Simulation summary

Compound	Symmetry	Method	a-axis length [Å]	Unit cell dimension c [Å]	Volumetric mass density [g/cm³]	Nearest-neighbor distance averaged over all atoms [Å]	min. NN distance for Ca [Å]
SrCaO2	P-6m2	DFT (PBEsol)	3.405	5.974	4.421	2.450	2.430